DFT results

| Formula | Symmetry | Theory | Result |
|---|---|---|---|
| ScHf₃N₄ | Pm3̄m, #221 | DFT-r2SCAN | Hf–N nearest-neighbor distance 2.26 Å; Sc–N nearest-neighbor distance 2.26 Å |
| PTeS₃ | P2₁/c, #14 | r2SCAN+rVV10 | P–S nearest-neighbor distance 1.97 Å; Te–S nearest-neighbor distance 2.46 Å |
| WO₃ | Pbcm, #57 | DFT-r2SCAN | W–O nearest-neighbor distance 1.77 Å |
| BiPtTe | P3m1, #156 | r2SCAN+rVV10 | Pt–Te nearest-neighbor distance 2.69 Å; Bi–Pt nearest-neighbor distance 2.77 Å |
| β-Co₂As₂O₇ | C2/m, #12 | r2SCAN+U | As–O nearest-neighbor distance 1.68 Å; Co–O nearest-neighbor distance 2.07 Å |
| CrTiS₄ | C2/m, #12 | r2SCAN+rVV10 | Cr–S nearest-neighbor distance 2.37 Å; Ti–S nearest-neighbor distance 2.39 Å |
| NbO₂ | P2₁/c, #14 | DFT-r2SCAN | Nb–O nearest-neighbor distance 1.92 Å |
| wolframite InTaO₄ | - | DFT-r2SCAN | Ta–O nearest-neighbor distance 1.89 Å; In–O nearest-neighbor distance 2.13 Å |